First-principles data

tetragonal AuRbC<sub>2</sub> (P4/mmm), neutral copper at an interstitial site, 32-atom supercell, elemental reference states
functional: PBEsol+D3(BJ)
remark: doubtful: it includes the strain energy of another functional's geometry
energy of formation: 1.7 eV

tetragonal AlY<sub>2</sub>MgN (P4/mmm), neutral yttrium vacancy defect, 30-atom supercell, elemental reference states
functional: PBEsol
energy of formation: 3.8 eV

trigonal RhBa<sub>6</sub>Sb<sub>2</sub> (P31m), neutral rhodium-on-antimony antisite, 27-atom supercell, elemental reference states
functional: r²SCAN
remark: doubtful: it includes the strain energy of another functional's geometry
energy of formation: 2.8 eV

orthorhombic AgLa<sub>6</sub>Mg<sub>5</sub> (Cmmm), neutral lanthanum vacancy defect (14-fold site), 36-atom supercell, elemental reference states
functional: r²SCAN
energy of formation: 1.9 eV

rhombohedral Ga<sub>5</sub>InP<sub>6</sub> (R3), neutral indium-on-gallium antisite (site 1 of 3), 24-atom supercell, elemental reference states
functional: HSE06
remark: doubtful: it includes the strain energy of another functional's geometry
energy of formation: 0.5 eV

tetragonal AgAuHf (I4mm), neutral silver vacancy defect, 27-atom supercell, elemental reference states
functional: HSE06
remark: doubtful: it includes the strain energy of another functional's geometry
energy of formation: 0.9 eV

trigonal Cs<sub>3</sub>H<sub>2</sub>Br (P-3m1), neutral hydrogen self-interstitial, 24-atom supercell, elemental reference states
functional: PBEsol
energy of formation: 0.8 eV

Y4Sc2O9 (C2/m), neutral O vacancy (next to 3 Sc and 1 Y), 30-atom cell, from the pure elements
functional: PBEsol
energy of formation: 6.3 eV